First-principles data

* K2HF [R-3m], (10-10) surface, 6.7 Å film: LDA CBM depth below vacuum 1.68 eV
* MgCu₂SiS₂Se₂(110) surface [Fmm2, orthorhombic], film thickness 11.0 Å: GGA-PBEsol CBM depth below vacuum 4.42 eV
* SrGeV2O8 [C2/m], (110) surface, 9.2 Å film: SCAN+rVV10 CBM depth below vacuum 5.53 eV
* AgZnGaS3 [Cm], (010) surface, 3.8 Å film: GGA-PBEsol CBM depth below vacuum 3.65 eV
* SnO₂(001) surface [Fd-3m, cubic], film thickness 4.5 Å: LDA CBM depth below vacuum 5.20 eV; vs observed: SnO2 (P42/mnm): electron affinity 4.3 eV
* BeCdSe₂(010) surface [Pmc2₁, orthorhombic], film thickness 7.0 Å: GGA-PBEsol CBM depth below vacuum 3.60 eV
* hexagonal Gd₂O₂S(10-11) surface [P-3m1, trigonal], film thickness 11.8 Å: HISS CBM depth below vacuum 1.35 eV
* Pt₂SSe₃, neutral S on the Pt site (next to 1 S and 5 Se) in a sheet, 24 atoms/cell: HISS (remark: doubtful) CBM depth below vacuum 4.21 eV
* SnGe₂SeTe₂(010) surface [Cm, monoclinic], film thickness 6.3 Å: GGA-PBEsol CBM depth below vacuum 4.34 eV
* Sn₄TeS₇, neutral Sn monovacancy (next to 6 S) in a sheet, 36 atoms/cell: r2SCAN+D3(BJ) (remark: doubtful) CBM depth below vacuum 5.42 eV
* Tl2HgGeTe4 [I-42m], (100) surface, 12.5 Å film: N12 CBM depth below vacuum 4.25 eV
* Ag₂SiTe₃(010) surface [Cmc2₁, orthorhombic], film thickness 3.8 Å: r²SCAN CBM depth below vacuum 3.83 eV